Computed values

r2SCAN+rVV10 predicts that the reaction SiH(NMe2)3 → Si(NMe2)3* + H* (SiH(NMe2)3 = tris(dimethylamino)silane) at a full inhibitor layer of aniline (bound by aniline → C6H6N* + ½ H2; 2.0 per nm²) on clean W(110) (surface cell area 1.48 nm²) (remark: not checked against measurements; its electronic state is in doubt) has a ΔE‡ (from the adsorbed state) of 0.54 eV. r2SCAN+rVV10 predicts that lone Zr atom on a substrate-free pristine hexagonal bilayer SiO2 membrane (TS for passing through the sheet) has a deformation energy, E_def, of the 2D sheet of 0.71 eV. DFT-LDA predicts that anatase TiO2 co-doped with 1 Y substituting for Ti and 1 interstitial H per 16 formula units (most favorable arrangement found, no external stress) (remark: the same calculation in r2SCAN+rVV10 missed its lab check; the rutile cell can't hold a distortion that may lower it; these methods wrongly put other TiO2 phases below rutile) has an E − E_rutile of -21.7 meV per formula unit. PBEsol ΔSCF on r2SCAN+rVV10 geometries gives a C atom (in C13H17HfO; bonded to H, 2 C and Hf; C-C 1.41 to 1.42 Å, C-Hf 2.55 Å; one of 4 alike) of the adsorbed product of the step O-H* + Hf(MeCp)2Me(OMe) → O-Hf(MeCp)2(OMe)* + CH4 on hydroxylated (0001) surface of α-Al2O3 with a bridging OH density of 15.3 nm⁻² (coverage 0.73 × 10¹⁴ cm⁻²) (remark: not checked against measurements; the product may have lower forms) a core-level C 1s binding-energy shift (relative to C bonded to H, 2 C and Hf in gaseous Hf(MeCp)2Me(OMe), 1.42, 1.42 and 2.50 Å from its heavy neighbours) of -1.64 eV. HSE06 hybrid DFT predicts that interstitial hydrogen near the interfaces of Si3N4 with the two polar faces of GaN (0.0 Å into the amorphous Si3N4 from interface 2, the N face, (000-1), of GaN against Si3N4, bonded to 1 N at charge +1, bonded to 1 N at charge -1) (remark: one site in one model; one charge is only metastable; the defect moves or rebonds away from this site; the H stays a proton, with its electrons on the stack's own atoms; this method missed its lab check; includes rebonding) has a vertical trap level above EV of GaN, charge state 0 → +1 of 1.48 eV, a relaxation energy after the vertical transition from charge 0 to +1 of 1.77 eV and a ΔQ (+1/0) of 3.6 amu^½ Å. PBEsol on rescaled r2SCAN geometries gives a free-standing 2.96 nm thick (100) film of TiN in Fm-3m (14 atomic layers, 300 K, current along [001]) (remark: not checked against measurements) a width-normalized ballistic conductance at ΔEF = -0.2 eV of 40.0 G₀/nm, a width-normalized ballistic conductance at ΔEF = -0.1 eV of 40.7 G₀/nm, a width-normalized ballistic conductance at ΔEF = +0.1 eV of 43.3 G₀/nm and a width-normalized ballistic conductance at ΔEF = +0.2 eV of 44.4 G₀/nm. r2SCAN on r2SCAN+rVV10 geometries gives intact adsorbed HCl on clean Mo(110) (coverage 0.89 × 10¹⁴ cm⁻²) (remark: at best metastable, as a reacted form is lower) a work function after adsorption of 4.22 eV. r2SCAN+rVV10 predicts that BCl3 on the bare p(2×2)-reconstructed Si(100) surface with buckled dimers (molecular adsorption, coverage 0.85 nm⁻²) (remark: at best metastable, as a reacted form is lower in r2SCAN+rVV10) has a net charge of the adsorbed species by Bader partitioning of -1.00 e and a vacuum level shift ΔE_vac due to adsorption of 0.94 eV. r2SCAN + T-matrix and Boltzmann transport predicts that Nb on Si's site in β-Si3N4 in P63/m (charge +1, no free-carrier scattering, 1e20 defects/cm³, averaged over directions) (remark: this method missed its lab check on dopants that give free carriers; the defect's scattering is probably a little low; may not be converged in the phonon mesh; this method makes the pure crystal's conductivity far too high) has a κL at 200 K of 105 W/(m K), a κL at 400 K of 61.5 W/(m K) and a κL at 600 K of 44.9 W/(m K). HSE06 on r2SCAN+rVV10 geometries gives a free-standing (100) slab of tetragonal (P42/nmc) ZrO2 with 8 cation layers (indexed with a = 3.6 Å, b = 3.6 Å, c = 5.2 Å, no adsorbates) (remark: not checked against measurements; the film left that phase as it relaxed, and what it became depends on the search; the k-mesh can miss a band edge) an IP (average of both sides) of 6.69 eV, an electron affinity E_vac − EC (avg. of both sides) of 1.59 eV and a theoretical band-gap energy (counting any surface states) of 5.1 eV. HSE06 (relaxed in HSE06) predicts that F on O's site in amorphous InGaZnO4 (cooled at 270 K/ps) (at an O site originally bonded to Zn at 1.93 Å, In at 2.06 Å, In at 2.13 Å) (remark: a learned potential made the glass; not checked against measurements; one site in one model) has a ΔE_rxn of O vacancy filling (½F2 reference, charge 0 → +1, EF = EC, negative when favored) of -4.71 eV and a ΔE_rxn of O vacancy filling (½F2 reference, charge +2 → +1, EF = EC, negative when favored) of -4.60 eV. DFT (PBEsol) predicts that perovskite (SrTiO3)_4 containing 1 Sr-site La and 1 Ti-site Al (lowest arrangement found, (001) film clamped to the lattice of SrRuO3, space group P1, pseudocubic axes a ≤ b) (remark: the same calculation in PBEsol on the r2SCAN+rVV10 structure missed its lab check; for one orientation of the dopants) has an aa component of the electronic dielectric tensor of 5.71, a high-frequency dielectric constant along b of 5.62 and a clamped-ion dielectric constant in the c direction of 5.71. ωB97M-V//ωB97X-D3(BJ) gives gaseous PtH2⁻ (anion of: platinum dihydride) a ground-state 2S + 1 value of 2. B2GP-PLYP-D3(BJ)//ωB97X-D3(BJ) gives the gas-phase dissociation AlH2(NMe3) → AlH(NMe3) + H (remark: not checked against measurements) a D_0 of 2.51 eV. scalar-relativistic PBE0 predicts that the beryllium–germanium neutral-atom pair in isolation (ΔE = E_pair − ΣE_atom, lowest electronic state identified) (remark: not checked against measurements) has an interatomic potential energy U(r) at r = 0.1 Å of 8994.3 eV, an interatomic potential energy U(r) at r = 0.125 Å of 6249.1 eV, an interatomic potential energy U(r) at r = 0.15 Å of 4528.9 eV, an interatomic potential energy U(r) at r = 0.2 Å of 2573.6 eV, an interatomic potential energy U(r) at r = 0.25 Å of 1587.8 eV and an interatomic potential energy U(r) at r = 0.3 Å of 1050.9 eV. ωB97M-V//ωB97X-D3(BJ) gives gaseous Nb(NtBu)Br2 (name: dibromo(tert-butylimido)niobium) a Nb 4d character of the orbital vacated on vertical ionization of 74 %, a Nb 5s character of the orbital vacated on vertical ionization of 18 %, a fraction of the vertically ionized orbital outside the occupied free-atom shells of 4 % and an rms radius of the hole orbital for vertical ionization of 1.4 angstrom.